First-principles data

## tetragonal TiCaBaO4 (I4mm)
GGA-PBEsol results
directionally averaged hole effective mass (harmonic mean): 1.329 mₑ

## hexagonal ordered W0.5Mo0.5S2 (P-6m2), under biaxial strain of +1% in the (0001) plane
r²SCAN+rVV10 results
directionally averaged hole effective mass (harmonic mean): 0.667 mₑ
energy relative to the unstrained structure: 3.313 meV atom⁻¹
average in-plane stress (tensile positive): 2.894 GPa

## cubic AlAs
DFT-LDA results
directionally averaged hole effective mass (harmonic mean): 0.231 mₑ

## orthorhombic Al3Ga3P5As (Pmm2), [100] axis strained uniaxially by +0.5%
GGA-PBE results
directionally averaged hole effective mass (harmonic mean): 0.270 mₑ
energy relative to the unstrained structure: 0.191 meV atom⁻¹
tension-positive uniaxial stress: 0.624 GPa